Computed values

We ran r²SCAN+rVV10 on a-(HfO2)0.87(TiO2)0.13 (remark: a learned potential made the glass) and found that its mass per unit volume is 8.827 g/cm^3, its Young's modulus E is 148 GPa, its mean cation coordination number is 6.32, its mean bond length is 2.090 Å and its energy of formation ΔEf is -3.68 eV per atom.